Simulation summary

Compound & Symmetry & System & Functional & Remark & Result & measured \\
\hline
MnFe$_{5}$Ni$_{6}$ & P4/mmm, no. 123 & lattice fixed to that of MnPt$_{5}$Ni$_{6}$ & WC & - & density of states within about 0.4 eV of the Fermi level 0.943 states/eV per atom; spin polarisation near the Fermi level -54.94 %; largest spin moment on one atom 3.433 μB & - \\
Nb$_{3}$SnS$_{8}$ & R3m, no. 160 & - & TPSS & - & density of states within about 0.4 eV of the Fermi level 0.513 states/eV per atom & - \\
HfTiV$_{2}$Se$_{8}$ & Cmm2, no. 35 & - & PBE & - & density of states within about 0.4 eV of the Fermi level 0.550 states/eV per atom; spin polarisation near the Fermi level 63.43 %; largest spin moment on one atom 1.327 μB & - \\
CaZrC$_{4}$ & P-1, no. 2 & - & LDA & - & density of states within about 0.4 eV of the Fermi level 0.231 states/eV per atom & - \\
Ta$_{2}$I$_{2}$F$_{11}$ & C2, no. 5 & - & LDA & - & density of states within about 0.4 eV of the Fermi level 0.162 states/eV per atom & - \\
CoNi$_{3}$Si$_{8}$ & Cmmm, no. 65 & uniaxial strain ∥ [001]: -1.5% & PBE & - & density of states within about 0.4 eV of the Fermi level 0.218 states/eV per atom; energy relative to the unstrained cell 1.964 meV/atom; uniaxial stress, positive in tension -2.806 GPa & - \\
Zr$_{4}$Hf$_{3}$N$_{7}$ & C2/m, no. 12 & - & WC & - & density of states within about 0.4 eV of the Fermi level 0.298 states/eV per atom & - \\
RuCo$_{4}$Si$_{10}$ & R-3m, no. 166 & uniaxial strain ∥ [0001]: +1.5% & PBE & - & density of states within about 0.4 eV of the Fermi level 0.364 states/eV per atom; energy relative to the unstrained cell 1.580 meV/atom; uniaxial stress, positive in tension 2.581 GPa & - \\
HfNbTi$_{2}$O$_{8}$ & C2/m, no. 12 & - & PBEsol & doubtful & density of states within about 0.4 eV of the Fermi level 0.339 states/eV per atom; spin polarisation near the Fermi level 30.18 % & - \\
Hf4Ti3N7 & R-3m & - & PBEsol & - & density of states within about 0.4 eV of the Fermi level 0.345 states/eV per atom & - \\
ordered Sn$_{0.5}$Ge$_{0.5}$Te$_{2}$ & Cmc2$_{1}$, no. 36 & (010) biaxial strain, ε = -0.75% & LDA & - & density of states within about 0.4 eV of the Fermi level 0.406 states/eV per atom & - \\
PdCo$_{5}$GeSi$_{5}$ & Pmm2, no. 25 & - & PBEsol & - & density of states within about 0.4 eV of the Fermi level 0.615 states/eV per atom; spin polarisation near the Fermi level -15.88 %; largest spin moment on one atom 0.491 μB & - \\
WReS$_{4}$ & P2$_{1}$/m, no. 11 & - & LDA & - & density of states within about 0.4 eV of the Fermi level 0.327 states/eV per atom & - \\
AlGaNSb & Pc & +1% uniaxial strain along [001] & PBE & - & density of states within about 0.4 eV of the Fermi level 0.108 states/eV per atom; energy relative to the unstrained cell 0.769 meV/atom; uniaxial stress, positive in tension 1.424 GPa & - \\
CoPt4Pd3Si8 & Pm & - & r2SCAN & - & density of states within about 0.4 eV of the Fermi level 0.241 states/eV per atom & - \\
ReMo$_{3}$S$_{4}$Te$_{4}$ & P3m1, no. 156 & - & vdW-DF-cx & - & density of states within about 0.4 eV of the Fermi level 0.283 states/eV per atom & - \\
Fe$_{7}$Co$_{5}$Ni$_{2}$ & P2/m, no. 10 & (001) biaxial strain, ε = +2% & r2SCAN & - & density of states within about 0.4 eV of the Fermi level 0.638 states/eV per atom; spin polarisation near the Fermi level -60.07 %; largest spin moment on one atom 3.008 μB & - \\
Cu2Sc3GaO8 & R-3m & - & PBE & doubtful & density of states within about 0.4 eV of the Fermi level 0.502 states/eV per atom; spin polarisation near the Fermi level -78.56 % & - \\
WSeO6 & Pmma & - & PBE & - & density of states within about 0.4 eV of the Fermi level 0.376 states/eV per atom & - \\
Te$_{2}$SO$_{9}$ & Cmmm, no. 65 & under an applied pressure of 16 GPa & r2SCAN & - & density of states within about 0.4 eV of the Fermi level 0.091 states/eV per atom & - \\
Au2PdSn3 & P-3m1 & - & r2SCAN+SOC & - & density of states within about 0.4 eV of the Fermi level 0.361 states/eV per atom & - \\
CoPd$_{3}$Cu$_{2}$Sn$_{6}$ & P-3m1, no. 164 & uniaxial strain ∥ [0001]: -1% & PBEsol & doubtful: the average over energy may be far from the value at the Fermi level itself, and can even change the other way & density of states within about 0.4 eV of the Fermi level 0.502 states/eV per atom & - \\
FeGeO$_{3}$ & C2/c, no. 15 & +3% (001) biaxial strain, out-of-plane dimension fixed & PBE & - & density of states within about 0.4 eV of the Fermi level 0.188 states/eV per atom; spin polarisation near the Fermi level -96.67 %; largest spin moment on one atom 3.344 μB; energy relative to the unstrained cell 10.24 meV/atom; mean in-plane stress, positive in tension 3.775 GPa & - \\
C$_{5}$Si$_{7}$ & P3m1, no. 156 & strained +1.8% in shear between [1-100] and [0001] & GFN1-xTB (tight binding) & - & density of states within about 0.4 eV of the Fermi level 0.149 states/eV per atom; energy relative to the unstrained cell 0.950 meV/atom; shear stress 1.345 GPa & - \\
ordered Hf$_{0.25}$Ti$_{0.75}$Si$_{2}$ & C222, no. 21 & +2% (001) biaxial strain, out-of-plane dimension fixed & PBEsol & - & density of states within about 0.4 eV of the Fermi level 0.357 states/eV per atom & - \\
Hf3SiNb2N6 & P-3m1 & +1% uniaxial strain along [11-20] & PBEsol & - & density of states within about 0.4 eV of the Fermi level 0.334 states/eV per atom; energy relative to the unstrained cell 0.880 meV/atom; uniaxial stress, positive in tension 2.590 GPa & - \\
MnSe$_{2}$ & Pa-3, no. 205 & spin-paired calculation & SCAN & doubtful & density of states within about 0.4 eV of the Fermi level 1.318 states/eV per atom & - \\
WMo2N3 & C2/m & - & rev-vdW-DF2 & - & density of states within about 0.4 eV of the Fermi level 0.448 states/eV per atom & - \\
Ca$_{3}$BiNbO$_{7}$ & I4mm, no. 107 & lattice fixed to that of Ca$_{3}$BiVO$_{7}$ & PBE & doubtful & density of states within about 0.4 eV of the Fermi level 0.125 states/eV per atom & - \\
NbTe & P63/mmc & - & PBEsol & - & density of states within about 0.4 eV of the Fermi level 0.721 states/eV per atom & - \\
ordered PbGe$_{2.5}$Si$_{2.5}$ & P3m1, no. 156 & (0001) biaxial strain, ε = -1.6% & PBEsol & - & density of states within about 0.4 eV of the Fermi level 0.153 states/eV per atom; energy relative to the unstrained cell 4.849 meV/atom; mean in-plane stress, positive in tension -2.074 GPa & - \\
CrN & I4/mmm, no. 139 & uniaxial strain ∥ [110]: -1.6% & PBE & - & density of states within about 0.4 eV of the Fermi level 0.522 states/eV per atom; largest spin moment on one atom 2.320 μB; energy relative to the unstrained cell 4.146 meV/atom; uniaxial stress, positive in tension -9.052 GPa & unstrained CrN (phase not stated): ordered moment = 2.4 μB (for Cr, 77 K) \\